First-principles data

With r2SCAN meta-GGA, we obtain for PbNb(PO4)2 (C2/m) an energy of formation of -2.38 eV/atom. With r2SCAN meta-GGA, we obtain for ScCu2Zn2 (I4/mmm) an energy of formation of -0.19 eV/atom. Calculations on chromium cobalt arsenide (CrCoAs) (P6̄2m, No. 189) with r2SCAN meta-GGA yield an energy of formation of -0.22 eV/atom. With r2SCAN meta-GGA, we obtain for intermetallic Zr₅Ga₂Al (I4/mcm, No. 140) an energy of formation of -0.49 eV/atom.